Simulation summary

crystal & symmetry & system & theory & remark & result \\
\hline
3C-SiC & - & Al substituting for Si (Al$_\text{Si}$) & HSE06 & not checked against measurements & highest stable charge 0.00 e; lowest stable charge -1 e \\
gaseous Mo(NtBu)F & - & name: (tert-butylimido)fluoromolybdenum & ωB97M-V//ωB97X-D3(BJ) & - & change in the cation's energy on relaxing from the neutral's geometry -0.29 eV; change in the anion's energy on relaxing from the neutral's geometry -0.06 eV \\
clean W(110) & - & surface W atom (bonded to 10 W, and to 2 C of the adsorbate; level with the adsorbate-free surface's top heavy atom; one of 2 alike) beside reacted hexafluorobutadiene (split into 3 × F (on W) and C4F3 (on W)), coverage = 0.88/nm2 & PBEsol ΔSCF on r²SCAN+rVV10 geometries & its lab check passed, but had no case like this; other products may be lower & core-level W 4f7/2 binding energy (from the Fermi level, calibrated to one measured line) 31.16 eV; core-level W 4f7/2 binding-energy shift (relative to the substrate's own line) -0.23 eV \\
SiO$_2$(0001) (α-quartz, initially bare, Si-O-Si terminated) after O → 2 Cl substitution at 3.5 sites/nm² & - & 1.44 nm² supercell & r²SCAN+rVV10 & a rebuilt layer, which a real surface needn't reach; from a provisional projection & mean ICOHP of the intact back bonds to O before the modification (surface Si bonded to 1 Cl of the added atoms) -9.12 eV; mean ICOHP of the intact back bonds to O after the modification (surface Si bonded to 1 Cl of the added atoms) -8.87 eV \\
(001)-oriented SnF$_4$ surface & - & top Sn atom (originally bonded to 6 F) carrying 1 acac (the surface has 1 F fewer), 1.65 nm² supercell & r²SCAN+rVV10 & - & Bader charge of the Sn atom 2.79 e; total Bader charge of the ligands -0.47 e; outward displacement of the Sn atom 0.28 Å; length of the Sn atom's shortest bond to the surface 2.11 Å; number of the Sn atom's remaining bonds to the surface 4 \\
ZrIr & Cmcm & r2SCAN structure, axes a < c < b & r²SCAN + SOC & - & product ρλ of resistivity and mean free path (constant mean free path, along a) 9.89 ×10⁻¹⁶ Ω m²; product ρλ of resistivity and mean free path (constant mean free path, along b) 54.0 ×10⁻¹⁶ Ω m²; product ρλ of resistivity and mean free path (constant mean free path, along c) 22.1 ×10⁻¹⁶ Ω m²; product ρλ of resistivity and mean free path (constant mean free path, from the conductivity's mean over directions) 18.2 ×10⁻¹⁶ Ω m² \\
polar orthorhombic (Pca21) Hf0.5Zr0.5O2 with Gd on 12.5% of the cation sites, Ge on 6.25% of the cation sites and compensating vacancies on 3.12% of the O sites & - & stress-free, one quasi-random Hf13Zr13Gd4Ge2O62 cell & r²SCAN & not checked against measurements & Hill bulk modulus 192 GPa; Hill shear modulus 81 GPa \\
cubic Pt & Fm$\bar{3}$m & O at an interstitial site (O$_\text{i}$), ground-state site, O–Pt coordination number 4, oxygen uptake from H$_2$O with H$_2$ evolution & PBEsol on rescaled r²SCAN geometries & the same calculation in r2SCAN missed its lab check on heats of solution; run without spin, though r2SCAN would give the crystal moments & solution energy (without zero-point energy) 4.30 eV; solution energy (with zero-point energy from r2SCAN) 4.09 eV \\
amorphous In-Ga-Zn oxide (In:Ga:Zn = 2:1:2) & - & In atom (bonded to 5 O at 2.11 to 2.33 Å), defect-free, quenched sample 1 & HSE06 on r²SCAN geometries & such values missed their lab check, which had only other elements; a learned potential made the glass & quadrupole coupling C_Q of ¹¹⁵In 171 MHz \\
β-Si3N4 & P63/m & Cr on Si's site, charge +1, spin 1/2, about Cs symmetry, nucleus: Si with 4 N at 1.72 to 1.76 Å, 2.96 Å from the atom with the most spin, mean of 2 alike & PBEsol on HSE06 geometries & the isotropic part lacks core polarization & isotropic ²⁹Si hyperfine coupling a -22.9 MHz; axial ²⁹Si hyperfine coupling b (A∥ = a + 2b) -2.03 MHz \\
amorphous In-Ga-Zn oxide (In:Ga:Zn = 5:1:3) & - & In atom (bonded to 5 O at 1.99 to 2.46 Å), defect-free, quenched sample 4 & HSE06 on r²SCAN geometries & such values missed their lab check, which had only other elements; a learned potential made the glass & quadrupole coupling C_Q of ¹¹⁵In -420 MHz \\
D022 TaNi$_3$ & I4/mmm & - & r²SCAN + Boltzmann transport & this method missed its lab check & phonon-limited resistivity at 295 K (along a) 8.71 μΩ cm; phonon-limited resistivity at 295 K (along c) 11.5 μΩ cm; phonon-limited resistivity at 295 K (averaged over directions) 9.48 μΩ cm \\